Simulation summary

DFT-PBEsol run on CaSn2Se2S [Amm2] finished: ρ_calc = 5.118 g/cm^3, nearest-neighbor distance averaged over all atoms = 2.884 Å, cell parameter a = 5.864 Å, unit cell dimension b = 5.863 Å, lattice parameter c = 17.65 Å, average distance between S and its 6 nearest neighbours = 2.905 Å